1. gaseous ZnMe(CH2tBu), name: methyl(neopentyl)zinc: r²SCAN-D4//ωB97X-D3(BJ) (remark: not checked against measurements) adiabatic ionization energy 8.02 eV
2. alpha-aluminium oxide in #167, hydrogen interstitial defect adjacent to substitutional fluorine on the oxygen site, lowest-energy configuration for each charge state: r²SCAN (remark: the pair may not be bound; not checked against measurements) Ω_rel for q = +2 with E_F at the valence-band maximum 7.1 Å³, relaxation volume for q = +2, E_F at the CBM 23.0 Å³, linear strain dependence of the formation energy under in-plane biaxial tension on (001), defect charge +2, Fermi level pinned at the valence band edge 60 meV/%, dE_f/dε for uniaxial stress ∥ [100] (ε > 0 in tension, q = +2, E_F = E_VBM, min. over orientations) 10 meV/%, strain coefficient of the formation energy (tension positive) for uniaxial loading along [100] with free lateral relaxation, most positive over orientations, charge +2, Fermi level at E_V 28 meV/%
3. amorphous HfO2 with 6.7 OH/nm², bis(cyclopentadienyl)ruthenium adsorbed, 1.19 nm² of surface per supercell: HSE06-D3(BJ)//r²SCAN+rVV10 (remark: not checked against measurements; one patch of a glass that a learned potential made) E_ads of the molecule (negative = bound) -1.25 eV
4. amorphous phase of In-Ga-Zn-O with 1:2:1 cation stoichiometry, Zn atom (bonded to 4 O; to 5 O without the defect; 2.42 Å from the defect) at an O vacancy holding two H (charge 0; as two H on metals; the missing O was bonded to 1 In, 2 Ga and 1 Zn; nearest metals Ga at 1.8 Å, Ga at 2.1 Å, In at 2.1 Å, Zn at 2.6 Å and Zn at 3.6 Å): r²SCAN (remark: such values missed their lab check; a learned potential made the glass) zinc-67 quadrupolar coupling C_Q 25.2 MHz, asymmetry η_Q of the quadrupole coupling tensor 0.37